Crystal & Case & Theory & Remark & Result \\
\hline
missing O atom near the interface of amorphous HfO$_{2}$ with amorphous SiO$_{2}$ & 5.5 Å into the amorphous HfO2 from interface 1 & HISS & one site in one model; the same calculation in HSE06 missed its lab check & transition level above valence band of amorphous HfO2 (+1/0) 4.97 eV \\
interstitial O near the interface of amorphous HfO2 on amorphous Al2O3 & 1.7 Å into the amorphous Al2O3 from interface 1, bonded to 2 Al + 1 Hf at charge +2, bonded to 3 Al at charge -2 & TASK & one site in one model; the glass itself may hold the carrier; the defect moves or rebonds away from this site; its depth differs with its charge; the same calculation in HSE06 missed its lab check & transition level above valence band of amorphous HfO2 (+2/+1) 0.39 eV; transition level above valence band of amorphous HfO2 (+1/0) 0.41 eV \\